{"compound": "GeLa8S3Te4", "space_group": "R-3m", "method": "r2SCAN+rVV10", "interband ε2 at 0.5 eV": 49, "interband ε2 at 0.75 eV": 19, "interband ε2 at 1 eV": 19, "interband ε2 at 1.25 eV": 8.1, "interband ε2 at 1.5 eV": 5.2, "interband ε2 at 2 eV": 3.8}
{"compound": "BiGaIn2", "space_group": "P2_1/m", "method": "r2SCAN+rVV10", "In 5s orbital occupancy per atom": 1.3, "occupied In 5s band center relative to the Fermi level [eV]": -4.62, "In 5p orbital occupancy per atom": 1.6, "occupied In 5p band center relative to the Fermi level [eV]": -3.72, "Ga 4s orbital occupancy per atom": 1.3, "occupied Ga 4s band center relative to the Fermi level [eV]": -5.54}
{"compound": "Sc4CoPt3", "space_group": "I4/mmm", "method": "r2SCAN meta-GGA", "elastic modulus c11 [GPa]": 200, "elastic modulus c12 [GPa]": 81.0, "elastic modulus c13 [GPa]": 119, "elastic modulus c33 [GPa]": 159, "elastic modulus c44 [GPa]": 57.2, "elastic modulus c66 [GPa]": 45.8}
{"compound": "C6H8Cl2N2Pt", "space_group": "P2/c", "method": "r2SCAN+rVV10", "effective hole mass along the crystallographic c axis [mₑ]": 0.23, "effective hole mass mh along the reciprocal axis a* [mₑ]": 18}